Within r²SCAN+rVV10 with independent particles and HSE06's gap, potassium azide (space group C2/m) (gap: HSE06, wavelength: 589, thickness: 500) is found to have an electronic permittivity by independent particles of 3.08. Experimentally, KN3 (I4/mcm) has an electronic permittivity of 2.3.

Ge₂TeSe (space group R3̄m) was studied in HSE06+D3, where its volume equals 23.1 Å³/atom.